Calculated properties

compound & symmetry & case & functional & remark & result \\
\hline
IGZO (ZnInGaO$_{4}$) & R3m & substitutional Cr impurity at the In site (Cr$_\text{In}$), neutral defect with 3 unpaired electrons, host modeled as ordered & DFT-r2SCAN & - & d(Cr–O) for the 3 closest O atoms 2.04 angstrom; force constant k of the Cr–O stretch (3 nearest O atoms) 3.3 eV/Å²; Cr–O distance (4th to 6th nearest O atoms) 2.05 angstrom; bond-stretching force constant k between Cr and its 4th through 6th closest O atoms 2.9 eV/Å² \\
methyl-functionalized amorphous SiO$_{2}$ (model of SiOCH) with 2.8 Si-CH$_{3}$/nm² and 1.4 OH/nm² & - & SiH3Cl adsorbed, 1.45 nm² supercell & r2SCAN+rVV10 & one patch of a glass that a learned potential made; the slab may have a lower form & shortest adsorbate–surface Cl–H distance (Cl of the adsorbate, H of the surface) 2.37 angstrom; net molecular charge in the adsorbed state (Bader partitioning) 0.03 e \\
HfO2 & Pca21 & P on O's site, on the 4a site with 3 Hf + 1 O neighbours at a mean 2.21 Å, with the pure elements as reservoirs & DFT-HSE06 & an unsure finite-size correction; not checked against measurements & ΔE$_{f}$(q = +7) with the Fermi energy at the VBM -10.74 eV \\
H-elimination step cyclo[CH$_{2}$CH$_{2}$CH$_{2}$CH$_{2}$CHCH]* → cyclo[CH$_{2}$CH$_{2}$CH$_{2}$CHCHCH]* + H* on an Ru(0001) slab & - & - & optB88-vdW//rev-vdW-DF2 & the same calculation in rev-vdW-DF2 missed its lab check & forward activation barrier from the adsorbed reactant 0.17 eV; transition-state energy referenced to the vapor-phase reactant -1.20 eV \\